DFT results

Li₃LaSe₃ (R3̄)
functional: HSE06
calculated Eg: 3.43 eV

Rb₂LiVTe₄ (Fddd)
functional: r²SCAN+rVV10
number of 5p electrons per tellurium atom in filled states: 4.7
DOS-weighted average of E − E_VBM over occupied Te 5p states: -1.78 eV